When the band of the Ge-H stretch of GeH bonded to three Si (one mode per cell) at the reacting site after the step SiH3CH3(g) → SiH2CH3* + H* (at neighbouring atoms of two dimers in one row (bare Ge and bare Ge)) on clean Si(001)-2×1 (2.4 nm² cell) is calculated with DFT-PBEsol (remark: not checked against measurements; the product may have lower forms), the I_IR per cell (E ⊥ surface) is 17 km/mol.

We ran DFT-PBEsol on the band of the bend of OH bonded to Si (mixed with the Si-O stretch of OH bonded to Si; motion of the slab's own bonds; the lower in wavenumber of 2 such; one mode per cell) at the reacting site before the step O-H* + O-SiH3* → (O)2SiH2* + H2 (earlier: SiH3(NiPr2) binds at O-H and loses NiPr2 as HNiPr2) on amorphous SiO2 with 4.1 OH per nm² (1.5 nm² cell) (remark: not checked against measurements; one small patch, and a learned potential made the glass; rough, from few k-points) and found that its IR band intensity per simulation cell (sum over both field directions parallel to the surface) is 8.3 km/mol.